Relaxed structures from a DFT study of the aqueous cleavage of the Si-Si bond of SiH2-SiH2 in the ring SiH2(SiH2)4 (a cluster model of amorphous silicon) by OH⁻; 3 further explicit waters

They can include metastable forms and fragments. Learned potentials proposed many of the starting structures.

The reactants' complex (17 H, 4 O and 5 Si atoms, charge -1, singlet), relaxed in B3LYP-D4 in a continuum of water:
26
pbc="F F F"
Si 2.072 1.901 0.381
Si 0.917 1.248 2.32
Si 0.49 -1.054 2.147
Si 1.008 -1.718 -0.044
Si 2.243 0.025 -1.016
O -2.882 -0.332 0.536
O -3.202 -1.4 -2.018
O -0.706 0.752 -0.264
O -1.185 0.374 -2.754
H 1.373 3.023 -0.305
H 3.431 2.415 0.737
H 1.743 1.527 3.535
H -0.341 2.024 2.489
H -0.923 -1.372 2.499
H 1.338 -1.805 3.121
H 1.831 -2.966 -0.006
H -0.21 -2.049 -0.826
H 1.772 0.332 -2.395
H 3.675 -0.383 -1.152
H -2.656 -0.938 1.257
H -2.489 -0.842 -2.408
H -0.81 1.701 -0.108
H -3.18 -1.13 -1.07
H -1.986 0.111 0.259
H -0.379 0.015 -3.154
H -0.944 0.544 -1.761

The products' complex (17 H, 4 O and 5 Si atoms, charge -1, singlet), relaxed in B3LYP-D4 in a continuum of water:
26
pbc="F F F"
Si 0.722 2.217 -0.18
Si -0.395 1.3 1.669
Si -0.97 -0.938 1.187
Si 3.744 0.248 1.14
Si 2.494 0.794 -0.769
O -3.118 1.065 -1.11
O -0.66 -1.714 -2.437
O -3.733 -2.898 -0.416
O -1.852 -1.055 -0.159
H -0.211 2.359 -1.334
H 1.277 3.568 0.116
H -1.581 2.142 2.003
H 0.538 1.376 2.832
H 0.333 -1.674 1.088
H -1.66 -1.518 2.386
H 4.909 -0.614 0.805
H 4.249 1.486 1.792
H 1.95 -0.461 -1.361
H 3.383 1.425 -1.785
H -2.624 0.27 -0.749
H -1.082 -1.455 -1.565
H 0.257 -1.412 -2.361
H -2.427 1.645 -1.461
H -3.422 -3.471 -1.132
H -3.011 -2.209 -0.313
H 2.889 -0.476 2.116

An intermediate (17 H, 4 O and 5 Si atoms, charge -1, singlet), relaxed in B3LYP-D4 in a continuum of water:
26
pbc="F F F"
Si -0.71 -0.076 -2.887
Si -0.757 1.304 -0.976
Si 1.415 0.997 -0.137
Si 2.312 -1.062 -0.834
Si 0.615 -1.907 -2.238
O -0.813 -1.722 1.613
O -2.756 -0.121 2.867
O 0.837 0.406 1.548
O -0.876 1.983 2.896
H -2.064 -0.525 -3.327
H -0.096 0.629 -4.047
H -0.965 2.719 -1.408
H -1.95 0.946 -0.149
H 1.828 1.495 -1.606
H 2.249 2.071 0.495
H 2.615 -2.1 0.201
H 3.564 -0.892 -1.631
H 1.087 -2.739 -3.383
H -0.264 -2.784 -1.405
H -1 -1.982 0.698
H -2.172 -0.763 2.406
H -2.198 0.687 2.911
H -0.174 -0.957 1.544
H 1.578 0.218 2.146
H -1.091 2.733 2.323
H -0.213 1.443 2.38

An intermediate (17 H, 4 O and 5 Si atoms, charge -1, singlet), relaxed in B3LYP-D4 in a continuum of water:
26
pbc="F F F"
Si -2.269 0.471 1.587
Si -1.965 -0.09 -0.673
Si -1.315 -2.339 -0.895
Si 1.401 1.6 1.649
Si -0.249 0.339 2.782
O 1.779 2.148 -1.71
O 2.107 -1.154 -0.297
O 1.739 -0.306 -2.913
O -0.015 -2.729 0.055
H -3.339 -0.424 2.123
H -2.812 1.861 1.659
H -0.948 0.803 -1.293
H -3.233 0.092 -1.442
H -2.426 -3.223 -0.454
H -1.037 -2.652 -2.329
H 0.699 2.943 1.799
H 2.395 1.759 2.791
H 0.083 -1.119 2.845
H -0.595 0.695 4.2
H 1.721 1.9 -0.749
H 1.944 -0.296 0.168
H 2.022 -0.922 -1.254
H 1.683 0.623 -2.576
H 0.833 -0.533 -3.175
H 0.999 2.704 -1.862
H 0.795 -2.15 -0.034
